Pb2CdSnTe4 [I4/mmm]
functional: MS-B86bl
remark: doubtful: it includes the strain energy of another functional's geometry
relative energy taking the P4mm atomic ordering with 29% unlike-species pairs as zero: -0.400 meV atom⁻¹